r²SCAN+SOC predicts that Mg₄PdAu₂ in R3̄m, rhombohedral has a formation energy of -0.6 eV per atom.
r²SCAN+D4+SOC predicts that InBi₂Se₄ in R3̄m, rhombohedral has a formation energy of -0.4 eV per atom.
rVV10 predicts that K4AuBr2Cl in P2/m (remark: doubtful: it includes the strain energy of another functional's geometry) has a formation energy of -1.6 eV per atom.
PBEsol predicts that Fe2CuAl2Ga in I4/mmm has a formation energy of -0.3 eV per atom.
HSE06 gives Sc₃As₂S in Immm, orthorhombic (remark: doubtful: it includes the strain energy of another functional's geometry) a formation energy of -1.8 eV per atom.
rev-vdW-DF2 predicts that Ni₆AuAg₃Sn₂ in P3m1, trigonal (remark: doubtful: it includes the strain energy of another functional's geometry) has a formation energy of 0.0 eV per atom.
PET-MAD-S 1.6 (machine-learned potential) gives Sn5STe4 in R-3m a formation energy of -0.3 eV per atom.
HSE06 gives CoPdNi₂ in R3m, rhombohedral (remark: doubtful: it includes the strain energy of another functional's geometry) a formation energy of 0.0 eV per atom.
MACE-MPA-0 (machine-learned potential) gives CsRb₂TaS₂Se₂ in Fmm2, orthorhombic a formation energy of -1.2 eV per atom.
r²SCAN+rVV10 gives ScZr2Zn6 in P6/mmm a formation energy of -0.4 eV per atom.
LDA predicts that Ba₂CaNbO₆ in C2/m, monoclinic (remark: doubtful: it includes the strain energy of another functional's geometry) has a formation energy of -3.2 eV per atom.
PET-MAD-S 1.6 (machine-learned potential) gives La₂Pd₃AgP₄ in P4̄m2, tetragonal a formation energy of -1.0 eV per atom.
MACE-MPA-0 (machine-learned potential) predicts that Cr₃MoFe₂ in Amm2, orthorhombic has a formation energy of 0.1 eV per atom.
r²SCAN+SOC predicts that CaMg₅La₂ in I4/mmm, tetragonal (remark: doubtful: it includes the strain energy of another functional's geometry) has a formation energy of -0.1 eV per atom.
LDA predicts that Hf₃S₃Se₂Te in Cm, monoclinic (remark: doubtful: it includes the strain energy of another functional's geometry) has a formation energy of -1.3 eV per atom.
r²SCAN+D3(BJ) gives Ga₂TeSe₄ in C2/m, monoclinic a formation energy of -0.5 eV per atom.
AM05 predicts that CuAg3Bi2O6 in Pc (remark: doubtful: it includes the strain energy of another functional's geometry) has a formation energy of -0.5 eV per atom.
r2SCAN predicts that ordered Ba₀.₂₅Sr₀.₅Ca₀.₂₅MgCoGa₂ in I4/mmm, tetragonal has a formation energy of -0.2 eV per atom.
PET-OMAD-S (machine-learned potential) predicts that Li₃Ba₂TaN₄ in C2/c, monoclinic has a formation energy of -0.9 eV per atom.
PBEsol predicts that TaGe in P213 has a formation energy of -0.4 eV per atom.
HSE06 gives KInF₃ in R3̄, rhombohedral a formation energy of -2.6 eV per atom.
vdW-DF-cx predicts that Ca₂IrO₄ in Cmmm, orthorhombic has a formation energy of -2.4 eV per atom.
PBEsol gives ZrRhZnIn in F4̄3m, cubic a formation energy of -0.5 eV per atom.
MACE-MPA-0 (machine-learned potential) predicts that Ta2O5 in Pbam has a formation energy of -3.0 eV per atom. Experimentally, Ta2O5 (phase not stated) has a formation enthalpy of -2091.6 kJ/mol, or -3.0969 eV/atom (298 K).
optPBE-vdW gives BeZnGe₂As₄ in I4̄2m, tetragonal (remark: doubtful: it includes the strain energy of another functional's geometry) a formation energy of -0.1 eV per atom.
PET-MAD-S 1.6 (machine-learned potential) predicts that Bi₂Se₃ in R3̄c, rhombohedral has a formation energy of -0.4 eV per atom. Experimentally, Bi2Se3 (R-3m) has a formation enthalpy of -139.95 kJ/mol.
r2SCAN gives MgSe₂ in C2/m, monoclinic (remark: doubtful: it relaxed to a cell whose proportions differ from the given one's by over 8%) a formation energy of -0.9 eV per atom.
PBEsol gives Y₅Sc₄Rh₄ in I4/m, tetragonal a formation energy of -0.6 eV per atom.
PET-MAD-S 1.6 (machine-learned potential) gives Sn₂Si₅C in I4̄, tetragonal a formation energy of 0.2 eV per atom.
HSE06 predicts that Zr₃Pd₄Sb₂As₂ in I4̄2m, tetragonal has a formation energy of -0.9 eV per atom.
PET-OMat-S (machine-learned potential) gives ordered ZrHf₂Se₀.₅S₀.₅ in Amm2, orthorhombic a formation energy of -0.7 eV per atom.
PBEsol predicts that TiZn₃ in P6₃/mmc, hexagonal has a formation energy of -0.2 eV per atom.